We ran r²SCAN on Ir3RhCo4 intermetallic (space group R3m, #160) and found that its E_form is 0.1 eV/atom.
We ran r²SCAN+SOC on Ag2GeTe3 (space group Cmc21, #36) (remark: doubtful: it includes the strain energy of another functional's geometry) and found that its E_form is -0.1 eV/atom.
When HfPtNiZn intermetallic (space group I-4m2, #119) is calculated with PET-OMat-S (machine-learned potential), the E_form is -0.7 eV/atom.
When BaZnSeS (space group P2/m, #10) is calculated with HSE, the E_form is -1.5 eV/atom.
When ordered PtTe0.75Se1.25 (space group Pm, #6) is calculated with GGA-PBEsol, the E_form is -0.3 eV/atom.
We ran r²SCAN+SOC on tI32-BaGe3 (remark: doubtful: it includes the strain energy of another functional's geometry) and found that its E_form is -0.3 eV/atom.
We ran HSE on WNi2 (space group P6/mmm) (remark: doubtful: it includes the strain energy of another functional's geometry) and found that its E_form is 0.1 eV/atom.
When the barium vanadium oxide Ba2VO4 (space group P21/c, #14) is calculated with GGA-PBEsol, the E_form is -2.8 eV/atom.
We ran MACE-MPA-0 (machine-learned potential) on Co2Pt7 intermetallic (space group Fmmm, #69) and found that its E_form is -0.1 eV/atom.
We ran rMS-RPBEl on Y2PdGe (space group Amm2) (remark: doubtful: it includes the strain energy of another functional's geometry) and found that its E_form is -0.9 eV/atom.
When HfP2O6F2 (space group P-3m1) is calculated with r²SCAN+D3(BJ), the E_form is -3.0 eV/atom.
When VIr2TeSe5 (space group Cm) is calculated with N12 (remark: doubtful: it includes the strain energy of another functional's geometry), the E_form is -0.3 eV/atom.